Calculated properties

hexagonal La2O3 (P-3m1), Zr on La's site next to a vacancy of O, charge -2, spin 3/2, on the O site with 4 La at a mean 2.39 Å, about C3v symmetry, nucleus: La with 6 O at 2.39 to 2.99 Å, with the most spin, mean of 3 alike | PBEsol on HSE06 geometries (remark: hardly checked against measurements for such a metal; the orbital term is left out, and may be large; the isotropic part lacks core polarization) | isotropic ¹³⁹La hyperfine coupling a 47.3 MHz | axial ¹³⁹La hyperfine coupling b (A∥ = a + 2b) 5.30 MHz
HfZrO4 (Pc), La on Hf's site next to Ta on Hf's site, polar orthorhombic phase, Hf and Zr in alternate (001) planes, charge +1, spin 1/2, about C1 symmetry, nucleus: La with 8 O at 2.29 to 2.96 Å, part of the defect, 2.32 Å from the atom with the most spin | HSE06 (remark: a lower, rearranged state exists; the isotropic part lacks core polarization) | isotropic ¹³⁹La hyperfine coupling a 112 MHz | axial ¹³⁹La hyperfine coupling b (A∥ = a + 2b) 47.7 MHz